| Crystal | Symmetry | Case | Functional | Surface energy γ [J/m^2] |
|---|---|---|---|---|
| TiRe4OsN2 | P-3m1 | (0001) surface | r2SCAN | 2.48 |
| ThGe | Fm-3m | (100) surface | PBE | 0.87 |
| barium beryllium selenide BaBeSe2 | No. 15 | (111) surface plane | r2SCAN+rVV10 | 0.44 |
| intermetallic LiRhBi | No. 216 | (111) surface plane | r2SCAN+rVV10 | 0.91 |
| cesium carbide Cs3C8 | No. 187 | (0001) surface plane, alternative termination | r2SCAN+rVV10 | 0.15 |
| tetragonal BaNi2As2 | No. 139 | (101) surface plane, spin-paired calculation | r2SCAN | 0.73 |
| beryllium indium fluoride BeInF3 | No. 29 | (100) surface plane | r2SCAN+rVV10 | 0.31 |
| intermetallic BaSn2 | No. 164 | (0001) surface plane | PBE | 0.57 |